{"formula": "Bi₄O₁₅TeW₂", "sg": "P1", "case": "neutral vacant oxygen site", "xc": "r2SCAN+U", "change of the net moment by a vacancy [μB]": 0.00}
{"formula": "Cs₃SeTe", "sg": "P-6", "case": "neutral vacant cesium site", "xc": "r2SCAN+rVV10", "change of the net moment by a vacancy [μB]": 0.39}
{"formula": "P₃S₄Y₈", "sg": "C2/m", "case": "neutral vacant sulfur site", "xc": "DFT (r2SCAN)", "change of the net moment by a vacancy [μB]": 0.00}
{"formula": "scheelite hafnium germanate", "case": "neutral vacant oxygen site", "xc": "hybrid DFT (HSE06)", "change of the net moment by a vacancy [μB]": 0.00}
{"formula": "BiCaIMg", "sg": "P-3m1", "case": "neutral vacant iodine site", "xc": "r2SCAN+rVV10", "change of the net moment by a vacancy [μB]": 1}
{"formula": "stannite-type AZTS", "case": "neutral vacant zinc site", "xc": "DFT (r2SCAN)", "change of the net moment by a vacancy [μB]": 0.00}
{"formula": "BiK₂O₆Pa", "sg": "Fm-3m", "case": "neutral vacant oxygen site", "xc": "DFT (PBEsol)", "change of the net moment by a vacancy [μB]": 0.00}
{"formula": "Ba₂IrNaO₆", "sg": "Fm-3m", "case": "neutral vacant oxygen site", "xc": "DFT (r2SCAN)", "change of the net moment by a vacancy [μB]": 0.17}
{"formula": "lead monoxide", "sg": "P4/nmm", "case": "neutral vacant lead site", "xc": "DFT (r2SCAN)", "change of the net moment by a vacancy [μB]": 0.00}
{"formula": "V3(PO4)2", "sg": "Pmna", "case": "neutral V vacancy", "xc": "r2SCAN+U", "change of the net moment by a vacancy [μB]": 1.76}
{"formula": "As₂FeGaO₈", "sg": "I-4", "case": "neutral vacant oxygen site", "xc": "r2SCAN+U", "change of the net moment by a vacancy [μB]": 0.00}
{"formula": "As₂Mg₄Se₂Te₃Zn₄", "sg": "R3m", "case": "neutral vacant tellurium site", "xc": "r2SCAN+rVV10", "change of the net moment by a vacancy [μB]": 0.00}